Compound	Theory	Calculated bandgap energy [eV]
brownmillerite-type Sr$_2$MnGaO$_5$	r2SCAN	1.19